Computed values

The (100) surface of ZrCuSiP [P4/nmm] (7.1 Å film) was studied in r²SCAN, where its work function φ equals 4.72 eV.